First-principles data

When MoO2Cl2 adsorbed on a full inhibitor layer of phenol (bound by phenol → C6H5O* + ½ H2; 2.6 per nm²), less one molecule per cell, on clean Mo(110) (simulation cell cross-section 1.54 nm²) is calculated with r²SCAN+rVV10, the shortest distance from the molecule's O to the surface's Mo is 1.96 Å, the shortest distance from the molecule's Mo to the surface's Mo is 2.57 Å, the height of the precursor's Mo above the undisturbed layer's top heavy atom is -0.2 Å and the net Bader charge of the adsorbed molecule is -1.92 e.